Computed values

We ran HSE06 on a chromium atom occupying a lanthanum lattice site in hexagonal La2O3 (P-3m1) (charge 0, spin 3/2, about Cs symmetry, nucleus: La with 7 O at 2.36 to 2.80 Å, 3.97 Å from the atom with the most spin, mean of 2 alike) (remark: hardly checked against measurements for such a metal; the isotropic part lacks core polarization) and found that its principal ¹³⁹La hyperfine value (smallest in size) is 4.16 MHz, its principal ¹³⁹La hyperfine value (middle in size) is 4.39 MHz and its principal ¹³⁹La hyperfine value (largest in size) is 5.64 MHz.